DFT results

crystal, space group, system, functional, remark, result
AlSnTe, R-3m, "temperature: 600, doping: 20", r²SCAN, -, two-signed thermopower at 600 K 0 uV/K
trigonal Ni₂Hf₂SeS₃, "P3m1, no. 156", "temperature: 600, doping: 21", r²SCAN, -, two-signed thermopower at 600 K 0 uV/K
hexagonal PbTe, "P6₃/mmc, no. 194", "temperature: 600, bands: hse06, doping: 20", "Boltzmann transport in two models of scattering (r²SCAN's bands fitted to HSE06's, with spin-orbit coupling)", -, two-signed thermopower at 600 K -27 uV/K
tetragonal CaNd₃ON₃, "P4/mmm, no. 123", "temperature: 600, doping: 20", r²SCAN, 4f levels left out, two-signed thermopower at 600 K 0 uV/K; PF(best axis)/PF(polycrystal) for hole doping 1.43
stannite-type Cu₂ZnSnS₄, -, "temperature: 600, doping: 20", r²SCAN, -, two-signed thermopower at 600 K -173 uV/K; PF(best axis)/PF(polycrystal) for hole doping 1.06
tetragonal NdZnSbO, "P4/nmm, no. 129", "temperature: 600, doping: 20", r²SCAN, 4f levels left out, two-signed thermopower at 600 K 0 uV/K; PF(best axis)/PF(polycrystal) for hole doping 1.49